| compound | space group | case | method | V/N [Å³/atom] |
|---|---|---|---|---|
| RbLiTeCl6 | P312 | - | PBEsol | 30.5 |
| BeNa2SnS4 | I-4 | - | PBEsol | 22.1 |
| MoPt2Au2 | P-3m1 | +2% uniaxial strain along [1-100] | PBEsol | 15.9 |
| SnCl3Br | Pmn21 | at 4.5 GPa | PET-OMat-S+D3(BJ) (machine-learned potential) | 25.4 |